Simulation summary

Task: estimate the r²SCAN result for MgWB (Cmcm).
Answer: ρ_calc 9.03 g/cc, formation energy with respect to competing phases 134 meV per atom and DOS at the Fermi level 0.31 per eV per atom

Q: What does r²SCAN+rVV10 give for SnNi2Dy6 (No. 71)?
A: The ρ_calc is 9.03 g/cc, the formation energy with respect to competing phases is 37 meV per atom and the DOS at the Fermi level is 0.81 per eV per atom.

Q: What does r²SCAN+rVV10 give for TlCa2Cl5 (P21/c)?
A: The average volume per atom is 25 Å³ per atom.

Task: estimate the HSE result for WMgSrBaO6 (No. 129).
Answer: average volume per atom 13 Å³ per atom